DFT results

When an O atom (neighbours Ga at 1.94 Å (which has 3 O), In at 2.21 Å (6 O), In at 2.29 Å (6 O), In at 2.30 Å (6 O); 2.97 Å from the defect) at an O vacancy holding one H (charge +1; as H on metal; the missing O was bonded to 1 In and 2 Ga; nearest metals Ga at 2.1 Å, Ga at 2.4 Å, In at 2.7 Å, Zn at 3.2 Å and Zn at 3.2 Å) in amorphous In-Ga-Zn-O (In:Ga:Zn = 2:1:2) is calculated with r²SCAN (remark: such values missed their lab check; a learned potential made the glass; the sign means little, as η is near 1), the NQCC C_Q for ¹⁷O is 2.29 MHz and the asymmetry η_Q of the quadrupole coupling tensor is 0.92.